DFT results

We ran r²SCAN+rVV10 on a gain peak (mostly the antisymmetric C-H stretch of CH3 bonded to C; the higher in wavenumber of 2 such) in the infrared difference spectrum (after less before, reacting groups only, field normal to the surface, 20 cm-1 line width) of the step O-H* + AlEt3 → O-AlEt2* + C2H6 on (-111) facet of monoclinic HfO2 hydroxylated to 2.3 terminal and 2.3 bridging OH sites per nm² (1.3 nm² cell) (remark: not checked against measurements; the product may have lower forms) and found that its per-cell gain in infrared absorption intensity, given as that of one equally tall line is 4.4 km/mol.

We ran r²SCAN+rVV10 on a gain peak (mostly the C-H stretch of CH bonded to two C and Ru) in the infrared difference spectrum (after less before, reacting groups only, field normal to the surface, 20 cm-1 line width) of the step RuCp2 → Ru(C5H5)* + C5H5* on bare W(110) (1.1 nm² cell) (remark: not checked against measurements; the product may have lower forms) and found that its per-cell gain in infrared absorption intensity, given as that of one equally tall line is 2.1 km/mol.